DFT results

Task: estimate the HSE06 result for the neutral titanium vacancy (V_Ti) (site 2 of 3) in Ti3TaWC5 [R3m] (40-atom supercell, elemental reference states) (remark: doubtful: it includes the strain energy of another functional's geometry).
Answer: ΔEf 8.01 eV

Task: estimate the HSE06 result for the neutral germanium vacancy (V_Ge) in La3RhAl3Ge2 [P31m] (27-atom supercell, elemental reference states) (remark: doubtful: it includes the strain energy of another functional's geometry).
Answer: ΔEf 2.33 eV

Task: estimate the PET-OMAD-S (machine-learned potential) result for a neutral In vacancy in Y2IrIn [P4/mmm] (32-atom cell, from the pure elements).
Answer: ΔEf 1.64 eV

Task: estimate the LDA result for the neutral silicon vacancy (V_Si) (site 3 of 3) in Ca2Ni3ZnSi4 [P-4m2] (30-atom supercell, elemental reference states) (remark: doubtful: it includes the strain energy of another functional's geometry).
Answer: ΔEf 2.27 eV

Task: estimate the OFR2 result for the neutral scandium vacancy (V_Sc) in ScInN2 [P-4m2] (32-atom supercell, elemental reference states) (remark: doubtful: it includes the strain energy of another functional's geometry).
Answer: ΔEf 9.76 eV

Task: estimate the PET-MAD-S 1.6 (machine-learned potential) result for a neutral hydrogen interstitial (H_i) in ScAgGa [P31m] (27-atom supercell, elemental reference states).
Answer: ΔEf 0.05 eV

Task: estimate the r2SCAN result for the neutral lead vacancy (V_Pb) in HPbSeBr [C2/m] (24-atom supercell, elemental reference states) (remark: doubtful: it includes the strain energy of another functional's geometry).
Answer: ΔEf 2.55 eV

Task: estimate the SevenNet-l3i5 (machine-learned potential) result for the neutral fluorine vacancy (V_F) in BaSrCu2S2F2 [P4mm] (32-atom supercell, elemental reference states).
Answer: ΔEf 5.55 eV

Task: estimate the OFR2 result for a neutral Ti vacancy (site 2 of 3) in NbTi3O8 [Pmm2] (24-atom cell, from the pure elements) (remark: doubtful: it includes the strain energy of another functional's geometry).
Answer: ΔEf 11.05 eV

Q: What does MS1 give for the neutral sulfur vacancy (V_S) (site 2 of 2) in Cd5ZnS2Te4 [Pm] (24-atom supercell, elemental reference states) (remark: doubtful: it includes the strain energy of another functional's geometry)?
A: The ΔEf is 2.63 eV.

Q: What does r2SCAN give for the neutral magnesium vacancy (V_Mg) in Ca5MgGa2 [Fmmm] (32-atom supercell, elemental reference states)?
A: The ΔEf is 0.46 eV.

Task: estimate the r2SCAN+D3(BJ)-ATM result for a neutral Se interstitial in CaCu2Sb2O4Se2 [I4/mmm] (44-atom cell, from the pure elements) (remark: doubtful: it includes the strain energy of another functional's geometry).
Answer: ΔEf 1.58 eV

Q: What does r2SCAN+rVV10 give for a neutral fluorine interstitial (F_i) in Y3ScO6 [Cmc2_1] (40-atom supercell, elemental reference states)?
A: The ΔEf is -1.17 eV.

Q: What does optB88-vdW give for a neutral P interstitial in Al2NP [P-4m2] (32-atom cell, from the pure elements) (remark: doubtful: it includes the strain energy of another functional's geometry)?
A: The ΔEf is 2.11 eV.

Q: What does r2SCAN give for the neutral sulfur vacancy (V_S) in a sheet of GaSF (48-atom supercell, elemental reference states)?
A: The ΔEf is 3.52 eV.

Q: What does r2SCAN+SOC give for the neutral barium vacancy (V_Ba) in Ba2AuAg3Sn4 [P-4m2] (30-atom supercell, elemental reference states) (remark: doubtful: it includes the strain energy of another functional's geometry)?
A: The ΔEf is 3.86 eV.